Calculated properties

crystal & space group & theory & calculated band gap [eV] \\
\hline
K2MnI5 & I4mm & HSE06 & 0.2 \\